Computed values

1. PtAgCu₂ (#166): EAM (force field) bulk modulus B_0 125 GPa